DFT results

With r2SCAN+rVV10, we obtain for CoIrTiGe [I-4m2] (uniaxial strain ∥ [001]: +1%) an E(ε) − E(0) of 1.057 meV/atom and a longitudinal stress in uniaxial tension (+) or compression (−) of 2.546 GPa.
Calculations on PdTl2Cl3Br [Amm2] (uniaxial strain ∥ [001]: -0.8%) with GGA-PBEsol yield an E(ε) − E(0) of 0.106 meV/atom and a longitudinal stress in uniaxial tension (+) or compression (−) of -0.140 GPa.